Q: What does r2SCAN+rVV10 give for antipolar orthorhombic (Pbca) Hf0.5Zr0.5O2 with La on 12.5% of the cation sites and compensating vacancies on 3.12% of the O sites (clamped to the polar phase's (111) plane at +2% biaxial strain, in its own lowest orientation, one quasi-random Hf14Zr14La4O62 cell)?
A: The effective coordination number of oxygen is 3.2 and the mean bond length around O is 2.158 angstrom.

Task: estimate the r2SCAN+rVV10 result for Hf0.5Zr0.5O2 (polar orthorhombic Pca2₁) doped with Ba on 3.12% of the cation sublattice and charge-balanced by vacancies on 1.56% of O sites (Zr16Hf15BaO63 SQS supercell, one configuration, matched to the polar phase's (111) plane at +3% biaxial strain, own lowest-energy orientation).
Answer: effective coordination number of oxygen 3.2 and mean bond length around O 2.145 angstrom

Task: estimate the r2SCAN+rVV10 result for the nonpolar orthorhombic Pbcn polymorph of HfO2 at cation fractions of 6.25% Ba and 12.5% Nb (stress-free, Hf26Nb4Ba2O64 SQS supercell, one configuration).
Answer: effective coordination number of oxygen 2.7 and mean bond length around O 2.070 angstrom

Q: What does r2SCAN+rVV10 give for Sr:Hf0.5Zr0.5O2 in the antipolar Pbca phase, 3.12 cation% Sr, with compensating V_O on 1.56% of O sites (Zr16Hf15SrO63 SQS supercell, one configuration, matched to the polar phase's (111) plane at 0% biaxial strain, own lowest-energy orientation)?
A: The effective coordination number of oxygen is 3.4 and the mean bond length around O is 2.139 angstrom.

Q: What does r2SCAN+rVV10 give for Hf0.5Zr0.5O2 (polar orthorhombic Pca2₁) doped with Sc on 12.5% of the cation sublattice and charge-balanced by vacancies on 3.12% of O sites (Hf14Zr14Sc4O62 SQS supercell, one configuration, matched to the polar phase's (001) plane at -2% biaxial strain, own lowest-energy orientation)?
A: The effective coordination number of oxygen is 3.4 and the mean bond length around O is 2.127 angstrom.

Task: estimate the r2SCAN+rVV10 result for tetragonal P42/nmc HfO2 with Sr and Ta substituting 6.25% and 12.5% of the cations, respectively (stress-free, Hf26Ta4Sr2O64 SQS supercell, one configuration) (remark: the tetragonal cell is distorted, and is tetragonal only on average).
Answer: effective coordination number of oxygen 3.3 and mean bond length around O 2.127 angstrom